DFT results

CuI (copper(I) iodide), freestanding sheet by GFN1-xTB (tight binding) → CBM effective mass 0.63 m₀
ordered AlP0.5As0.5 in R3m, ε_[0001] = +3%, uniaxial by r2SCAN+D4 → CBM effective mass 0.32 m₀
ordered In0.75Ga0.25Se in P3m1, ε_[1-100] = -0.75%, uniaxial by PBE+D3(BJ) → CBM effective mass 0.08 m₀
SnCdO2 in P4mm, under 4.5 GPa by DFT-PBE (remark: doubtful: the gap is so narrow that the bands may be inverted) → CBM effective mass 0.35 m₀
Zn6S4TeSe in R3 by DFT-PBEsol → CBM effective mass 0.15 m₀
ordered Mo0.75W0.25Te2 in Imm2 by rev-vdW-DF2 (remark: doubtful) → CBM effective mass 0.48 m₀
ilmenite sodium antimonate in R-3, biaxially strained by -1% in the (0001) plane by DFT-r2SCAN → CBM effective mass 0.41 m₀
LaScSi2O7 in C2 by DFT-PBEsol → CBM effective mass 2.06 m₀
ordered Cd0.5Zn0.5Hf2O5 in Amm2, lattice fixed to that of CdZnGe4O10 by DFT-r2SCAN → CBM effective mass 0.50 m₀
InS (indium monosulfide), freestanding sheet, biaxially strained in plane by -0.5% by DFT-PBE → CBM effective mass 0.40 m₀
Ba3Ti2ZrO9 in Cmmm, biaxially strained by -2.4% in the (001) plane by revTPSS → CBM effective mass 0.61 m₀
ordered Cd0.75Zn0.25Te0.5Se0.5 in Pm, biaxially strained by -0.75% in the (001) plane by PBE+D4 → CBM effective mass 0.06 m₀